At the r²SCAN+D3(BJ) level, C10H4Br2N4S4 (P21/c, #14) (at 1 GPa) (remark: without LO-TO splitting) shows a highest phonon wavenumber at q = 0 (without LO–TO splitting) of 3239 cm^-1.
At the HSE06 level, C1 In1 Nb1 Ta1 (P-3m1, #164) (remark: without LO-TO splitting) shows a highest phonon wavenumber at q = 0 (without LO–TO splitting) of 677 cm^-1.